At the ωB97M-V//ωB97X-D3(BJ) level, the gas-phase dissociative ionization e⁻ + AlH(OtBu) → AlH⁺ + OtBu + 2 e⁻ (remark: not checked against measurements) shows a thermochemical threshold energy at 0 K of 11.53 eV. According to B2GP-PLYP-D3(BJ)//ωB97X-D3(BJ), the gas-phase dissociative electron attachment e⁻ + VO(OMe)3 → VO(OMe)2 + OCH3⁻ (remark: not checked against measurements) has a thermochemical threshold energy at 0 K of 2.59 eV. According to CCSD(T)//ωB97X-D3(BJ), the gas-phase dissociative ionization e⁻ + Si(OH)3(OEt) → Si(OH)2(OEt)⁺ + OH + 2 e⁻ (remark: not checked against measurements) has a thermochemical threshold energy at 0 K of 12.28 eV. According to r²SCAN-D4//ωB97X-D3(BJ), the gas-phase dissociative electron attachment e⁻ + InMe2 → InMe⁻ + CH3 (remark: not checked against measurements) has a thermochemical threshold energy at 0 K of 0.77 eV.